First-principles data

| compound | case | functional | remark | Bader atomic charge at a single Y site (distance to defect centre: 3.1 Å) [e] | Bader atomic charge at a single O site (distance to defect centre: 3.5 Å) [e] | Bader atomic charge at a single O site (distance to defect centre: 3.6 Å) [e] | Bader atomic charge at a single Y site (distance to defect centre: 3.6 Å) [e] | Bader atomic charge at a single Y site (distance to defect centre: 3.7 Å) [e] | average Bader charge of 2 O atoms 3.7 Å from the defect center [e] |
|---|---|---|---|---|---|---|---|---|---|
| C-type Y2O3 | Al_{Y}-V_{O} complex, charge -2, on the Y site with 6 O at 2.25 to 2.33 Å | r²SCAN | the vacancy's electrons may be shared out unevenly | 1.96 | -1.43 | -1.47 | 2.10 | 2.12 | -1.48 |